[LDA] AlLaNi2As2 (P-3m1): mean density of states in a window of roughly ±0.2 eV centred on E_F = 0.154 states/eV per atom
[HSE06] Hf2MoAg (P4/mmm): mean density of states in a window of roughly ±0.2 eV centred on E_F = 0.638 states/eV per atom, average Fermi velocity = 4.690 10⁵ m/s
[HSE06] Zr3CuZn2 (P4/mmm): mean density of states in a window of roughly ±0.2 eV centred on E_F = 0.687 states/eV per atom, arithmetic mean of the Voigt and Reuss shear moduli = 34.73 GPa, Hill Young's modulus E_H = 94.47 GPa, elastic tensor component C11 = 136.4 GPa, elastic tensor component C12 = 97.35 GPa, elastic tensor component C13 = 102.5 GPa
[rev-vdW-DF2] Ti2PtAl5 (Cmmm): mean density of states in a window of roughly ±0.2 eV centred on E_F = 0.392 states/eV per atom
[vdW-DF3-opt1] Y2GaTe (R-3m): mean density of states in a window of roughly ±0.2 eV centred on E_F = 0.435 states/eV per atom, average Fermi velocity = 5.009 10⁵ m/s
[HSE12s] PbSi3CGe3 (Amm2), +0.75% biaxial strain in the (010) plane: mean density of states in a window of roughly ±0.2 eV centred on E_F = 0.214 states/eV per atom, energy difference ΔE with respect to the unstrained lattice = 0.736 meV atom⁻¹, avg. in-plane stress (+ = tension) = 0.822 GPa
[rVV10] HgSbP (Cm), +0.8% uniaxial strain along [010]: mean density of states in a window of roughly ±0.2 eV centred on E_F = 0.138 states/eV per atom, energy difference ΔE with respect to the unstrained lattice = 0.260 meV atom⁻¹, uniaxial stress (tension positive) = 0.301 GPa
[OFR2] ZrZnCu4 (F-43m): mean density of states in a window of roughly ±0.2 eV centred on E_F = 0.262 states/eV per atom
[HSE06] rock-salt InSe (Fm-3m), +2.25% biaxial strain in the (001) plane, other dimensions held: mean density of states in a window of roughly ±0.2 eV centred on E_F = 0.445 states/eV per atom, average Fermi velocity = 8.964 10⁵ m/s, energy difference ΔE with respect to the unstrained lattice = 8.353 meV atom⁻¹, avg. in-plane stress (+ = tension) = 2.196 GPa
[r2SCAN] FeNi3Al4 (P4/mmm): mean density of states in a window of roughly ±0.2 eV centred on E_F = 0.564 states/eV per atom
[PBEsol] InB4NSb4 (R3m): mean density of states in a window of roughly ±0.2 eV centred on E_F = 0.075 states/eV per atom
[optB88-vdW] Sn5Pb2Si3 (R3m): mean density of states in a window of roughly ±0.2 eV centred on E_F = 0.338 states/eV per atom
[WC] HfCrC (P3m1): mean density of states in a window of roughly ±0.2 eV centred on E_F = 0.928 states/eV per atom, average Fermi velocity = 2.106 10⁵ m/s, spin polarization near the Fermi level = -26.79 %, highest spin moment of any atom = 0.953 Bohr magnetons
[WC] scandium sesquitelluride (C2/c), at 2 GPa: mean density of states in a window of roughly ±0.2 eV centred on E_F = 0.069 states/eV per atom
[PBEsol] Ca2Pd3In (R-3m): mean density of states in a window of roughly ±0.2 eV centred on E_F = 0.430 states/eV per atom
[r2SCAN+D3(BJ)] YRh2Sn (I4/mmm), +4.5% shear strain between [110] and [001]: mean density of states in a window of roughly ±0.2 eV centred on E_F = 0.361 states/eV per atom, average Fermi velocity = 5.815 10⁵ m/s, energy difference ΔE with respect to the unstrained lattice = 8.069 meV atom⁻¹, shear stress = 3.241 GPa
[r2SCAN] Ba2MnZn2As2O2 (I4/mmm), +1% biaxial strain in the (001) plane: mean density of states in a window of roughly ±0.2 eV centred on E_F = 0.051 states/eV per atom, spin polarization near the Fermi level = 46.52 %, highest spin moment of any atom = 4.203 Bohr magnetons, energy difference ΔE with respect to the unstrained lattice = 1.971 meV atom⁻¹, avg. in-plane stress (+ = tension) = 1.611 GPa
[r2SCAN] CaCuF6 (R-3), +1.6% biaxial strain in the (0001) plane (remark: doubtful: the average over energy may be far from the value at the Fermi level itself, and can even change the other way): mean density of states in a window of roughly ±0.2 eV centred on E_F = 0.659 states/eV per atom
[r2SCAN] Nb2Pd3 (Immm), +3% uniaxial strain along [010], other dimensions held: mean density of states in a window of roughly ±0.2 eV centred on E_F = 0.721 states/eV per atom, energy difference ΔE with respect to the unstrained lattice = 12.63 meV atom⁻¹, uniaxial stress (tension positive) = 8.205 GPa
[PBEsol] SrAg2Ga2 (I4/mmm): mean density of states in a window of roughly ±0.2 eV centred on E_F = 0.505 states/eV per atom, arithmetic mean of the Voigt and Reuss shear moduli = 18.74 GPa, Hill Young's modulus E_H = 51.21 GPa, elastic tensor component C11 = 106.8 GPa, elastic tensor component C12 = 19.47 GPa, elastic tensor component C13 = 62.93 GPa
[LDA] L10 AuCu (P4/mmm), +1% uniaxial strain along [100]: mean density of states in a window of roughly ±0.2 eV centred on E_F = 0.262 states/eV per atom, average Fermi velocity = 11.06 10⁵ m/s
[rVV10] Sn3Te5Se (R3): mean density of states in a window of roughly ±0.2 eV centred on E_F = 0.579 states/eV per atom, arithmetic mean of the Voigt and Reuss shear moduli = 8.69 GPa, Hill Young's modulus E_H = 24.43 GPa, elastic tensor component C11 = 59.38 GPa, elastic tensor component C12 = 30.91 GPa, elastic tensor component C13 = 37.55 GPa
[LAK] ZrTa2Mo (P4/mmm): mean density of states in a window of roughly ±0.2 eV centred on E_F = 1.202 states/eV per atom, average Fermi velocity = 3.629 10⁵ m/s
[vdW-DF2] hexagonal diamond elemental tin (P63/mmc), -1.5% biaxial strain in the (0001) plane, other dimensions held: mean density of states in a window of roughly ±0.2 eV centred on E_F = 0.111 states/eV per atom, energy difference ΔE with respect to the unstrained lattice = 4.340 meV atom⁻¹, avg. in-plane stress (+ = tension) = -1.152 GPa
[vdW-DF2] LaCoAl (C2/m): mean density of states in a window of roughly ±0.2 eV centred on E_F = 0.687 states/eV per atom
[HSE06] Ti2Mo2GeSi (P4mm), on the lattice of Ti2V2GeSi: mean density of states in a window of roughly ±0.2 eV centred on E_F = 0.424 states/eV per atom
[HSE06] Y2NiCu (Amm2), on the lattice of La2NiCu: mean density of states in a window of roughly ±0.2 eV centred on E_F = 0.647 states/eV per atom, average Fermi velocity = 3.934 10⁵ m/s
[BEEF-vdW] Ti3Pd2 (I4/mmm): mean density of states in a window of roughly ±0.2 eV centred on E_F = 1.184 states/eV per atom
[optB88-vdW] FePt2Zn (P4/mmm): mean density of states in a window of roughly ±0.2 eV centred on E_F = 0.500 states/eV per atom, average Fermi velocity = 5.419 10⁵ m/s, spin polarization near the Fermi level = -41.19 %, highest spin moment of any atom = 2.968 Bohr magnetons
[PBEsol] NbB4 (Immm), on the lattice of CrB4: mean density of states in a window of roughly ±0.2 eV centred on E_F = 0.239 states/eV per atom
[optB88-vdW] Nb5Mo3 (Pmm2): mean density of states in a window of roughly ±0.2 eV centred on E_F = 0.724 states/eV per atom
[PBEsol] Mn2RhB2 (Cmmm): mean density of states in a window of roughly ±0.2 eV centred on E_F = 0.787 states/eV per atom, spin polarization near the Fermi level = 23.31 %, highest spin moment of any atom = 1.723 Bohr magnetons